EAM (force field) run on PtNiCu3 (Imm2), (010)-oriented surface, 5.3 Å film finished: surface formation energy = 1.98 J m-2
PBEsol run on Ni4CuAl3 (P4/mmm) finished: near-Fermi-level density of states (DOS, window half-width ≈ 0.2 eV) = 0.477 states/eV per atom
rVV10 run on W2Te3S (Cm) finished: cell volume per atom = 24.8 Å³ per atom
vdW-DF3-opt2 run on Y4AgZn (P4/mmm), (101)-oriented surface, 10.2 Å film finished: near-Fermi-level density of states (DOS, window half-width ≈ 0.2 eV) = 1.448 states/eV per atom
PBEsol run on La3Rh4Ga2 (C2/m), (010)-oriented surface, 6.3 Å film finished: electron work function = 3.30 eV
HSE06 run on Mg3Rh2Zn4 (C2/m), (100)-oriented surface, 8.3 Å film finished: theoretical electronic band gap = 0.00 eV
HSE06 run on LiHAlPO5 (P-1), Ge substituting for P, 1 in 4 finished: ΔE_sub = 5.87 eV
SevenNet-0 (machine-learned potential) run on SrIr4Ga2Ge4 (I-42m), (001)-oriented surface, 13.4 Å film finished: surface formation energy = 0.81 J m-2
HSE06 run on KInO2 (P6_3/mmc), (11-20)-oriented surface, 8.3 Å film finished: mean nearest-neighbour distance = 2.225 Å, height difference between the highest and lowest nuclei in the film = 7.814 Å, shortest interatomic contact = 2.013 Å
r2SCAN run on V2AuS4 (Imm2), (100)-oriented surface, 6.3 Å film finished: electron work function = 4.95 eV
r2SCAN run on CsCu4S3 (P4/mmm), chlorine incorporated on the sulfur sublattice (8-fold site), 8.33% Cl (remark: doubtful: the average over energy may be far from the value at the Fermi level itself, and can even change the other way) finished: near-Fermi-level density of states (DOS, window half-width ≈ 0.4 eV) = 0.457 states/eV per atom
r2SCAN run on Mn2Pt5Zn (Pbam) finished: unit cell dimension a = 5.470 Å, unit-cell edge length b = 10.91 Å, unit-cell parameter c = 3.949 Å, mass per unit volume = 16.21 g/cm3, mean nearest-neighbour distance = 2.676 Å, shortest interatomic contact = 2.643 Å
PBEsol run on Mo2SeTe3, neutral vacancy on the tellurium sublattice (site 1 of 3) in a sheet, 36-atom cell, from the pure elements finished: energy of formation = 2.42 eV
PBEsol run on CsHSe (R3m), Te substituting for Se, 1 in 16 finished: theoretical maximum gap around the Fermi energy = 2.562 eV, theoretical energy separation between the highest filled and lowest empty states = 2.562 eV
r2SCAN run on Au4In (C2/m) finished: near-Fermi-level density of states (DOS, window half-width ≈ 0.4 eV) = 0.279 states/eV per atom
HSE03 run on MnIr2Al4, film, in (0001) orientation,, about 13 Å thick (on the ordered crystal's own axes), with Sn for the outermost Al finished: theoretical electronic band gap = 0.00 eV
HSE06 run on WPt4Cu3 (I4/mmm), (100)-oriented surface, 7.8 Å film (remark: doubtful: it includes the strain energy of another functional's geometry) finished: surface formation energy = 2.18 J m-2
r²SCAN+SOC run on Hf10Ga6C (P-31m), (10-11) surface, 8.7 Å film finished: electron work function = 3.60 eV
HSE06 run on LaFeIrSi2 (I-4m2), (100)-oriented surface, 12.2 Å film finished: near-Fermi-level density of states (DOS, window half-width ≈ 0.2 eV) = 0.342 states/eV per atom, spin polarization P close to the Fermi level = 28.64 %, maximum local spin moment = 2.892 μ_B
vdW-DF3-opt1 run on BaCaSb (P4/nmm), (100)-oriented surface, 9.9 Å film finished: surface formation energy = 0.56 J m-2
HSE06 run on FeCo4Ni8 (C2/m), (100) surface, 11.6 Å film (remark: doubtful: it includes the strain energy of another functional's geometry) finished: surface formation energy = 2.05 J m-2
PBEsol run on ScFeAl2 (P4/mmm), (110)-oriented surface, 8.3 Å film finished: magnetic moment per atom = 0.27 μB per atom
WC run on TaNb2N3 (P21/m), C substituting for N (next to 2 Nb and 4 Ta), 1 in 12 (remark: doubtful: it includes the strain energy of another functional's geometry) finished: ΔE_sub = 1.54 eV
HSE06 run on Cr3Ge (Pm-3n), tungsten incorporated on the chromium sublattice, 1 in 24 finished: near-Fermi-level density of states (DOS, window half-width ≈ 0.4 eV) = 0.509 states/eV per atom